Computed values

the 180° domain wall on (100) in polar orthorhombic (Pca21) Hf0.5Zr0.5O2, with the tetragonal pattern kept and the polar layers in register, cations ordered in planes that alternate along c, at -3% biaxial strain across the polar axis by r2SCAN+rVV10 => d_mean(Hf) inside a domain 2.118 Å, d_mean(Zr) inside a domain 2.134 Å, ⟨d(Hf)⟩ at the DW 2.118 Å, ⟨d(Zr)⟩ at the DW 2.122 Å, average Hf bond length in the activated state for wall propagation 2.140 Å, average Zr bond length in the activated state for wall propagation 2.111 Å